Calculated properties

## CoNi4 in I4/m
MEAM (force field) results
G_VRH: 92.54 GPa
VRH Young's modulus: 239.6 GPa
stiffness matrix element C11: 296.9 GPa
stiffness matrix element C12: 131.6 GPa
stiffness matrix element C13: 155.0 GPa
stiffness matrix element C33: 269.9 GPa

## Hf3TiFe4 in P4/mmm
SevenNet-l3i5 (machine-learned potential) results
G_VRH: 40.64 GPa
VRH Young's modulus: 113.5 GPa
stiffness matrix element C11: 268.4 GPa
stiffness matrix element C12: 124.6 GPa
stiffness matrix element C13: 142.9 GPa
stiffness matrix element C33: 301.5 GPa

## PbCd3S4 in Cc
PET-OMAD-S+D3(BJ) (machine-learned potential) results
G_VRH: 14.34 GPa
VRH Young's modulus: 38.64 GPa
highest phonon frequency at q = 0 for the cell used in the calculation: 312.9 cm⁻¹
energy relative to the Pm ordering: -18.47 meV/atom
Poisson's ratio from the Hill-averaged bulk and shear moduli: 0.347
polycrystalline longitudinal elastic wave velocity v_l: 3.275 km/s

## FeRu2Co2Pt4 in Cm
PET-OMat-S (machine-learned potential) results
G_VRH: 101.7 GPa
VRH Young's modulus: 220.0 GPa
Poisson's ratio from the Hill-averaged bulk and shear moduli: 0.082
polycrystalline longitudinal elastic wave velocity v_l: 3.804 km/s
aggregate shear-wave velocity V_S: 2.567 km/s
θ_D^el: 347.6 K